loss of one H atom from adsorbed AlH2 to the Ru(0001) surface, leaving AlH* and H* / optB88-vdW//rev-vdW-DF2 (remark: the same calculation in rev-vdW-DF2 missed its lab check) / activation barrier from the adsorbed reactant: 0.07 eV
cyclo[CCHCHCHCH]* → CHCHCHCCH* on Cu(111) / r²SCAN+rVV10//rev-vdW-DF2 (remark: the same calculation in rev-vdW-DF2 missed its lab check) / activation barrier from the adsorbed reactant: 1.69 eV
reaction Rh(acac)(CO)2* → Rh(CO)2* + acac* on Rh(111) precovered with 10.2 O per nm², 1.57 nm² cell, acac: acetylacetonate / r²SCAN+rVV10//rev-vdW-DF2 (remark: the same calculation in rev-vdW-DF2 missed its lab check on clean surfaces' barriers; a lower path may have been missed; the slab's lower magnetic state isn't used) / activation barrier from the adsorbed reactant: 0.25 eV
dissociation step *CC(O)CHCO → *CHC(C)O + *CO on the (111) facet of Mo / r²SCAN+rVV10//rev-vdW-DF2 (remark: the same calculation in rev-vdW-DF2 missed its lab check) / activation barrier from the adsorbed reactant: 0.75 eV
CH3N(C)CH3(ads) → N(CH3)2(ads) + C(ads) on mixed-terminated (Al/Ni) NiAl(110) / rev-vdW-DF2 (remark: this method missed its lab check) / activation barrier from the adsorbed reactant: 0.93 eV
the reaction Zr(CH2)* → Zr* + CH2* on Si-terminated ZrSi2(021) (axes c < a < b) / rev-vdW-DF2 (remark: this method missed its lab check) / activation barrier from the adsorbed reactant: 0.83 eV
Ta(CO)2* → Ta(CO)* + CO* on Si-terminated TaSi2(10-12) / r²SCAN+rVV10//rev-vdW-DF2 (remark: the same calculation in rev-vdW-DF2 missed its lab check; the barrier may be too low, as DFT didn't follow the whole path) / activation barrier from the adsorbed reactant: 0.56 eV
the reaction COOH* → CO2* + H* on Si-terminated hexagonal MoSi2(10-11) / r²SCAN+rVV10//rev-vdW-DF2 (remark: the same calculation in rev-vdW-DF2 missed its lab check; the surface itself rearranges) / activation barrier from the adsorbed reactant: 1.05 eV
the reaction Al(CH3)(Cp)* → Al(Cp)* + CH3* on Al/Rh-terminated RhAl(110) / optB88-vdW//rev-vdW-DF2 (remark: the same calculation in rev-vdW-DF2 missed its lab check) / activation barrier from the adsorbed reactant: 0.99 eV
SiI2N(C(CH3)(NCH3))(CH3)* → Me-amd* + SiI2* on Si-terminated IrSi(011) (b < a < c), Me-amd: N,N'-dimethylacetamidinate / RPBE//rev-vdW-DF2 / activation barrier from the adsorbed reactant: 0.73 eV
TaI3(ads) → TaI2(ads) + I(ads) on ε-TaN(10-11) (N termination) / optB88-vdW//rev-vdW-DF2 (remark: the same calculation in rev-vdW-DF2 missed its lab check) / activation barrier from the adsorbed reactant: 0.02 eV
reaction CN* → C* + N* on Si-terminated CoSi2(111) precovered with 16.1 Si per nm², supercell area of 1.12 nm² / optB88-vdW//rev-vdW-DF2 (remark: the same calculation in rev-vdW-DF2 missed its lab check on clean surfaces' barriers; the saddle has no imaginary mode on a rigid slab; the surface itself rearranges) / activation barrier from the adsorbed reactant: 1.83 eV / energy of the transition state less that on the clean surface, both relative to the gas: -0.56 eV
elementary step CH3C(CH3)O* → CH3CCH3* + O* at the N/Ti-terminated (100) surface of TiN / optB88-vdW//rev-vdW-DF2 (remark: the same calculation in rev-vdW-DF2 missed its lab check) / activation barrier from the adsorbed reactant: 0.73 eV / energy of the transition state relative to the gas-phase reactant: -0.41 eV
reaction Ir(CH2CHCCH2)(Cp)* → Ir(Cp)* + CH2CHCCH2* on Ir(111) / rev-vdW-DF2 (remark: this method missed its lab check) / activation barrier from the adsorbed reactant: 0.11 eV
reaction TiBr3(a) → TiBr2(a) + Br(a) on Al-terminated γ-TiAl(110) / optB88-vdW//rev-vdW-DF2 (remark: the same calculation in rev-vdW-DF2 missed its lab check) / activation barrier from the adsorbed reactant: 0.32 eV
CH3NCH_ads → CH2NCH_ads + H_ads on silicon-terminated NiSi2(111) / RPBE//rev-vdW-DF2 / activation barrier from the adsorbed reactant: 1.19 eV
decomposition of CH2OH* into HCHO* and H* over Ni/Si-terminated NiSi(010) (lattice constants ordered b < a < c) / optB88-vdW//rev-vdW-DF2 (remark: the same calculation in rev-vdW-DF2 missed its lab check) / activation barrier from the adsorbed reactant: 0.35 eV
surface reaction SiH2N(CH3)2(a) → N(CH3)2(a) + SiH2(a) over Ni-terminated Ni2Si(100) (δ phase, axes b < a < c) / rev-vdW-DF2 (remark: this method missed its lab check) / activation barrier from the adsorbed reactant: 1.23 eV
W(CO)3(ads) → W(CO)2(ads) + CO(ads) on Si-terminated t-WSi2(112) / RPBE//rev-vdW-DF2 / activation barrier from the adsorbed reactant: 0.87 eV
COOH* fragmentation step giving CO* + OH* on a θ-CuAl2(001) slab terminated by Al / r²SCAN+rVV10//rev-vdW-DF2 (remark: the same calculation in rev-vdW-DF2 missed its lab check) / activation barrier from the adsorbed reactant: 0.55 eV
AlHBr2_ads → AlBr2_ads + H_ads on aluminum-terminated Al3Ta(110) / RPBE//rev-vdW-DF2 (remark: the top lies below the separated reactants or products) / activation barrier from the adsorbed reactant: 0.55 eV / energy of the transition state relative to the gas-phase reactant: -1.06 eV
MoO(NH2)Cl_ads → MoOCl_ads + NH2_ads on Mo2N(001) (β phase, Mo/N surface termination) / optB88-vdW//rev-vdW-DF2 (remark: the same calculation in rev-vdW-DF2 missed its lab check) / activation barrier from the adsorbed reactant: 0.62 eV
dissociation of adsorbed SiBrI into SiI* and Br* on Si-terminated C54 TiSi2(111) / r²SCAN+rVV10//rev-vdW-DF2 (remark: the same calculation in rev-vdW-DF2 missed its lab check; the saddle has no imaginary mode on a rigid slab) / activation barrier from the adsorbed reactant: 0.53 eV
HCHO_ad → CH2_ad + O_ad on PtSi (011) (Si-terminated, axes b < a < c) / optB88-vdW//rev-vdW-DF2 (remark: the same calculation in rev-vdW-DF2 missed its lab check) / activation barrier from the adsorbed reactant: 1.06 eV / energy of the transition state relative to the gas-phase reactant: -0.96 eV